DFT results

DFT-r2SCAN predicts that ZnGeF6 (Fm-3m) has an n-type DOS effective mass of 0.45 m₀, an effective conduction band density of states (300 K) of 7.5e+18 per cm³, a hole effective mass of 2.0 m₀, a density-of-states mass md* for holes of 11 m₀, a VB effective density of states at 300 K of 9.3e+20 per cm³ and a splitting of the top two valence bands of 0.00 eV.